First-principles data

Within r2SCAN-D4//ωB97X-D3(BJ), the gas-phase dissociative ionization e⁻ + InMe2(NHMe) → InMe(NHMe) + CH3⁺ + 2 e⁻ (remark: not checked against measurements) is found to have a thermodynamic threshold energy at 0 K of 12.58 eV.